Formula  Case  Functional  Remark  Lower bound on the transition state's imaginary frequency [cm-1]
a-SiO2 with 4.1 OH/nm²  etch step (*O)2Si(OH)2 + HF(g) → (*O)SiF(OH)2 + *OH (HF breaking the Si-O back bond, with a neighbouring group of the surface as the proton's relay), initial d(Si–O) = 1.60, 1.63, 1.64, 1.64 Å at one Si site, 1.45 nm² supercell  r²SCAN+rVV10  one patch of a glass that a learned potential made; one site of one small amorphous model; the surface is metastable, as it has a lower form  60